DFT results

* Sr2CaAl2As4 (C2/m, no. 12): HSE06 calculated bandgap 0.77 eV
* HfMnAl2 (Cmcm, no. 63): r2SCAN interband part of Im ε(ω) at a photon energy of 3 eV 14, interband part of Im ε(ω) at a photon energy of 5 eV 9.4
* La4RhTe2Se (P2/m): r2SCAN+rVV10 L* 61, CIE a* 1, CIELAB yellow-blue coordinate b* -6, metric chroma C*_ab 6
* MgNiSn4 (I4/mcm, no. 140): r2SCAN average Bader charge of Mg 1.53 e, average Bader charge of Ni -0.50 e, average Bader charge of Sn -0.26 e
* V3O4F2 (C2/m, no. 12): r2SCAN+U μ_0M 0.36 T
* Rb2PuO3 (C2/m, no. 12): r2SCAN net magnetic moment μ 0.67 Bohr magnetons per atom
* Ag3NbCl2F6 (C2/m): r2SCAN electron effective mass m* 23.00 m₀
* PrCr2Si2C (P4/mmm, no. 123): r2SCAN resistivity–mean free path product along the worst axis 40.0 ×10⁻¹⁶ Ω m²
* C40 tantalum disilicide: r2SCAN L* 76, CIE a* -2, CIELAB yellow-blue coordinate b* -3, metric chroma C*_ab 4
* RaSrBiFeO6 (F-43m, no. 216): r2SCAN+U shifted to the HSE06 gap absorption coefficient at 589 nm from direct transitions 0.60 per μm, theoretical maximum power conversion efficiency of a 0.5 μm thick solar cell from direct absorption 12.8 %
* ordered Ba0.5Sr0.5Ag (Fm-3m, no. 225): r2SCAN reflection dip wavelength λ_dip 670 nm, reflectance at the dip 30 %
* BaAs2 (Pc): r2SCAN+rVV10 electron effective mass m* 0.74 m₀
* Nb2RhAl3 (P63/mmc, no. 194): r2SCAN density of states at the Fermi level 0.61 per eV per atom
* CoPtGeAs (P3m1, no. 156): r2SCAN net magnetic moment μ 0.00 Bohr magnetons per atom
* Mg2ZrNi (P4mm, no. 99): r2SCAN mean interband ε″ (800–2500 nm) 31
* EuHgSn (P63mc, no. 186): r2SCAN L* 84, CIE a* -4, CIELAB yellow-blue coordinate b* 2, metric chroma C*_ab 4
* Sr2Ru12P7 (P-6, no. 174): r2SCAN real part of the dielectric function at 633 nm 2.8, ε_2 at 633 nm 24
* Sr2MgIr3Ga4 (P-4m2, no. 115): r2SCAN absorption cross section per unit volume of a small sphere in water from 400 to 700 nm 20 μm²/μm³, absorption cross section per unit volume of a small sphere in water from 700 to 1350 nm 5.4 μm²/μm³
* ScTiRh (P4/nmm, no. 129): r2SCAN resistivity–mean free path product along the worst axis 32.4 ×10⁻¹⁶ Ω m², spin polarization P of the electric current 23 %
* Na2Ba4Mo2O11 (Amm2, no. 38): r2SCAN electron density-of-states effective mass 2.7 m₀, conduction band effective density of states N_c at 300 K 1.1e+20 cm^-3, gap to the next-higher conduction band 0.01 eV, hole effective mass 5.2 m₀, m_dh* 6.4 m₀, effective valence band density of states (300 K) 4.1e+20 cm^-3
* ScNi6As4 (P-6m2, no. 187): r2SCAN absorption cross section per unit volume of a small sphere in water from 400 to 700 nm 15 μm²/μm³, absorption cross section per unit volume of a small sphere in water from 700 to 1350 nm 6.9 μm²/μm³
* ScMnC (C2/m, no. 12): r2SCAN absolute value of the nuclear quadrupole coupling constant of manganese 20.8 MHz, highest-frequency Mn NQR line 5.55 MHz, principal EFG component V_zz at the C site 0.63 ×10²¹ V/m², EFG asymmetry (C) 0.52
* DyAlGe (Cmcm, no. 63): r2SCAN d_NN(Al–Ge) 2.71 Å, d_NN(Dy–Ge) 2.93 Å
* Ba2La2O5 (Pnma, no. 62): r2SCAN mean Bader basin volume V_Bader of Ba 26.0 Å^3, mean Bader basin volume V_Bader of La 21.2 Å^3, mean Bader basin volume V_Bader of O 18.4 Å^3